{"compound": "L21 GaNi₂V", "system": "(110) face, 8.1 Å thin film", "method": "PBEsol", "surface energy σ [J m-2]": 2.05}
{"compound": "monoclinic Al₄B₄Cr₃Mn", "space_group": "Cm, no. 8", "method": "PBEsol", "volume per atom [Å³/atom]": 11.2}
{"compound": "orthorhombic MoSTe", "space_group": "Imm2, no. 44", "system": "two-dimensional structure, 2-layer stack", "method": "HSE06", "E_vac − E_CBM [eV]": 3.88}
{"compound": "Pt5Zn4Ga", "space_group": "P4/mmm", "method": "PBEsol", "bulk modulus B0 [GPa]": 203}
{"compound": "orthorhombic AsCrPd", "space_group": "Pnma, no. 62", "system": "(010) face, 5.7 Å thin film", "method": "r2SCAN+rVV10", "density of states N(E) averaged over approximately EF ± 0.2 eV [states/eV per atom]": 0.613, "degree of spin polarisation around EF [%]": 5.01, "largest local magnetic moment (spin contribution) [Bohr magnetons]": 3.666}
{"compound": "Fe2Co", "system": "(001) film, about 12 Å thick ({110} on the underlying cubic axes), with Ru for the outermost Fe", "method": "PBEsol", "net magnetization [μ_B/atom]": 1.43}
{"compound": "monoclinic Ga₂MnO₄", "space_group": "C2/m, no. 12", "system": "(010) face, 6.0 Å thin film", "method": "r2SCAN+rVV10", "remark": "not the ground state; doubtful: it includes the strain energy of another functional's geometry", "surface energy σ [J m-2]": 1.23}
{"compound": "Ag2ZnSiO4", "space_group": "I-4", "method": "PBEsol", "lowest optical-branch frequency at the BZ center (negative for an imaginary mode) [1/cm]": 27.04}
{"compound": "double perovskite Ba₂CoMoO₆", "system": "substitutional vanadium impurity at the Mo site, site fraction 1/4", "method": "PBEsol", "density of states N(E) averaged over approximately EF ± 0.4 eV [states/eV per atom]": 0.358, "degree of spin polarisation around EF [%]": -75.17, "total magnetization of the cell [Bohr magnetons]": 12.99, "largest local magnetic moment (spin contribution) [Bohr magnetons]": 2.676}
{"compound": "orthorhombic Cd₂Li₃Rb₃S₆Zn", "space_group": "F222, no. 22", "method": "r²SCAN", "formation energy per atom [eV per atom]": -1.28}
{"compound": "NiAlP", "space_group": "F-43m", "system": "(110) surface, 3.8 Å film", "method": "HSE06", "remark": "doubtful: it includes the strain energy of another functional's geometry", "surface energy σ [J m-2]": 1.27}
{"compound": "K4CdBi2", "space_group": "R-3m", "method": "r²SCAN", "lattice constant a [Å]": 6.147, "c [Å]": 30.23}
{"compound": "tetragonal AlNbPd₁₄", "space_group": "P4/mmm, no. 123", "system": "neutral Pd monovacancy (V_Pd) (site 4 of 5), periodic cell with 32 atoms", "method": "SOGGA", "density of states N(E) averaged over approximately EF ± 0.4 eV [states/eV per atom]": 0.984}
{"compound": "monoclinic Ge₄SeSn₂Te₅", "space_group": "Pm, no. 6", "system": "substitutional Pb impurity at the Ge site (Pb_Ge) (next to 6 Te), site fraction 1/8", "method": "HISS+SOC", "calculated largest energy gap near the Fermi level [eV]": 0.292, "calculated energy gap between occupied and unoccupied states [eV]": 0.292}
{"compound": "Nd2O2S", "space_group": "P-3m1", "system": "(10-11) surface, 6.0 Å film", "method": "r²SCAN", "remark": "doubtful: the cell isn't fully relaxed", "E_vac − E_CBM [eV]": 1.33}
{"compound": "La₄Sc", "system": "(110)-oriented film, slab thickness ca. 8 Å, Miller indices {100} in the underlying cubic lattice, Lu substitution at the outermost La positions", "method": "HISS", "density of states N(E) averaged over approximately EF ± 0.2 eV [states/eV per atom]": 1.504}
{"compound": "Ba4In2O", "space_group": "I41/amd", "system": "Bi substituting for In, 1 in 8", "method": "HSE06", "substitutional energy [eV]": -0.91}
{"compound": "monoclinic Ni₃Ru₄", "space_group": "C2/m, no. 12", "system": "(001) face, 22.8 Å thin film", "method": "r²SCAN", "density of states N(E) averaged over approximately EF ± 0.2 eV [states/eV per atom]": 1.091}
{"compound": "HfTiBi", "space_group": "Pnma", "method": "r²SCAN", "density of states N(E) averaged over approximately EF ± 0.4 eV [states/eV per atom]": 0.729}
{"compound": "trigonal La₂LuO₆Sc", "space_group": "P3m1, no. 156", "system": "(11-20) face, 3.7 Å thin film", "method": "PBEsol", "calculated minimum vertical band gap [eV]": 2.707}
{"compound": "Pd3Se2", "space_group": "Cmcm", "system": "(100) surface, 5.4 Å film", "method": "HSE06", "electron work function [eV]": 4.99}
{"compound": "tetragonal Co₄FeNi₄", "space_group": "I4/mmm, no. 139", "system": "(001) face, 6.9 Å thin film", "method": "EAM (force field)", "surface energy σ [J m-2]": 1.94}
{"compound": "hexagonal Pt₂Te", "space_group": "P6₃/mmc, no. 194", "system": "substitutional P impurity at the Te site (P_Te), site fraction 1/8", "method": "HSE06", "density of states N(E) averaged over approximately EF ± 0.4 eV [states/eV per atom]": 0.340}
{"compound": "orthorhombic HgTe₂Zn", "space_group": "Pna2₁, no. 33", "system": "(100) face, 11.5 Å thin film", "method": "HSE06", "calculated minimum vertical band gap [eV]": 1.640}